DFT results

formula & case & functional & remark & result \\
\hline
Ag at the coincidence interface of Ru(0001) with Ti-terminated TiN(111) & one solute atom per 1.01 nm², matched at 16:13 surface cells, rotated by 13.9°, TiN strained by 0.3% and 0.3% & PBEsol & the same calculation in r2SCAN missed its lab check; an idealized interface, with no sites tried inside the TiN; the conductor would break within itself first & effect of solute on work of separation, per solute atom, Rice-Wang (positive = cohesion-enhancing, negative = embrittling), TiN-side fracture surface carrying the solute -1.30 eV \\
bare hexagonal La2O3(0001) & surface O atom (bonded to 3 La, and to Si of the adsorbate; 0.5 Å above the adsorbate-free surface's top heavy atom) beside reacted Si2H6 (split into SiH3 (on O) and SiH3 (on La)), coverage 0.83 per nm² & r2SCAN ΔSCF on r2SCAN+rVV10 geometries & its lab check passed, but had no case like this; other products may be lower; a little less sure, as it converged slowly & E$_B$(O 1s) (adsorbate-free surface E$_{vac}$ = 0, calibrated to one experimental line) 535.45 eV \\